We ran PET-OMat-S (machine-learned potential) on Mo3MnAl2C2 (P3m1, trigonal) and found that its atomic volume is 13 Å^3/atom.

We ran PBEsol on Pd2Pt3Ni2 (Fmm2, orthorhombic) and found that its atomic volume is 14 Å^3/atom.

When Hf3TiSe8 (P-3m1, trigonal) is calculated with LDA, the atomic volume is 22 Å^3/atom.

We ran PBEsol on OsRu8As6 (R-3, rhombohedral) and found that its atomic volume is 15 Å^3/atom.

We ran r2SCAN on KGa (Pnma, orthorhombic) and found that its atomic volume is 36 Å^3/atom.

We ran SevenNet-l3i5 (machine-learned potential) on Y3IrO7 (C2221, orthorhombic) (remark: not the ground state) and found that its atomic volume is 13 Å^3/atom.

When MgPd7Sb2As2 (C2/m, monoclinic) is calculated with PET-MAD-S 1.6 (machine-learned potential), the atomic volume is 19 Å^3/atom.

When Fe3CoPt4 (P4/mmm, tetragonal) is calculated with r2SCAN, the atomic volume is 14 Å^3/atom.

When CmO (Fm-3m, cubic) is calculated with HSEsol (remark: not the ground state), the atomic volume is 15 Å^3/atom.

We ran PBEsol on K2Mg2AsSb (P4mm, tetragonal) and found that its atomic volume is 29 Å^3/atom.

When Co4Ni3Pd (P-6m2, hexagonal) is calculated with PBEsol, the atomic volume is 11 Å^3/atom.

We ran PBEsol on Hf2Co4Ga3 (C2/m) and found that its atomic volume is 14 Å^3/atom.